{"compound": "Al3InAs4", "space_group": "P-43m", "system": "at 6 GPa", "method": "HSE06", "computed direct band gap [eV]": 2.138}
{"compound": "anatase TiO₂", "system": "+2% equibiaxial strain in (100)", "method": "TASK", "computed direct band gap [eV]": 3.272, "experiment": "unstrained TiO2 (anatase, I41/amd): smallest direct gap = 3.5 eV"}
{"compound": "KGeP", "space_group": "R3m", "method": "r2SCAN+rVV10", "computed direct band gap [eV]": 1.515}
{"compound": "anhydrite (CaSO₄)", "space_group": "Cmcm, #63", "method": "MS2", "computed direct band gap [eV]": 7.098}